A surface Mg atom (bonded to H and 5 O; level with the adsorbate-free surface's top heavy atom; one of 2 alike) beside intact adsorbed SiH3(NiPr2) on clean MgO(100) (coverage 0.71 × 10¹⁴ cm⁻²) was studied in r²SCAN+rVV10, where its bond length Mg-H equals 1.96 Å, its shortest bond length Mg-O equals 2.03 Å and its longest bond length Mg-O equals 2.20 Å.